NaB(OH)4 (P212121) by r²SCAN shifted to the HSE06 gap → refractive index n along [100] at λ = 589 nm 1.49, n_b(589 nm) 1.50, index of refraction along c at a wavelength of 589 nm 1.51 [measured: NaB(OH)4 (P-1): refractive index = 1.439 (at 589 nm, least principal value)]
ZnSn4 (I4/mmm) by DFT-r2SCAN → average Bader charge of Zn 0.00 e, average Bader charge of Sn 0.00 e
NiPrSb2 (P4/nmm) by DFT-r2SCAN → atomic volume 24.0 Å^3/atom
Ga2InSn2 (P4/mbm) by DFT-r2SCAN → plasma energy ħω_p 7.61 eV, rms electron group velocity at E_F 10.4 ×10⁵ m/s, electrical resistivity times electron MFP 9.49 ×10⁻¹⁶ Ω m², lowest plasma frequency ω_p 6.67 eV, Drude plasma energy (maximum over directions) 9.20 eV, product of resistivity and electron mean free path along the most favourable axis 7.06 ×10⁻¹⁶ Ω m²
AuBa2CaO6 (Fm-3m) by DFT-r2SCAN → Au magnetic moment 0.14 μB, O magnetic moment 0.13 μB
Li5URh6 (Cmmm) by DFT-r2SCAN → hyperbolic spectral bandwidth Δ(ħω) 0.00 eV, mean imaginary part of the interband dielectric function from 800 to 2500 nm 41
Hf2ScTiZr4 (P4/mmm) by DFT-r2SCAN → 450 nm reflectance 50 %, 550 nm reflectance 53 %, 633 nm reflectance 59 %, 650 nm reflectance 60 %
CaGeNb (P4/nmm) by DFT-r2SCAN → computed bandgap energy 0.00 eV
O6RhRuSn (P42nm) by DFT-r2SCAN → elastic stiffness constant C11 288 GPa, elastic stiffness constant C12 212 GPa, elastic stiffness constant C13 179 GPa, elastic stiffness constant C33 493 GPa, elastic stiffness constant C44 103 GPa, elastic stiffness constant C66 213 GPa
BiHO12P4 (P-1) by DFT-r2SCAN → magnitude of the H quadrupole coupling constant 0.216 MHz, highest-frequency H NQR line 0.168 MHz
AlPd2Sc4Zn (R-3m) by DFT-r2SCAN → unscreened intraband plasma energy 4.44 eV, smallest eigenvalue of the unscreened plasma frequency tensor 4.25 eV, lowest bulk plasmon energy 13.04 eV, opaque-surface solar absorptance α_sol 45 %, VLT (10 nm film) 45 %, hyperbolic spectral bandwidth Δ(ħω) 0.00 eV
Cu4SBr3 (Pmn21) by DFT-r2SCAN → minimum Cu–S interatomic distance 2.17 Å, minimum Cu–Br interatomic distance 2.47 Å